Simulation summary

uncharged aqueous species [Cu(OH)3(H2O)], singlet with a square-planar ligand arrangement | ωB97M-V/SMD//B3LYP-D4 with no outer waters | smallest Wiberg bond order among the Cu–OH bonds 0.40 | maximum copper–hydroxide bond order (Wiberg) 0.49 | Wiberg bond index between copper and the aqua ligand 0.19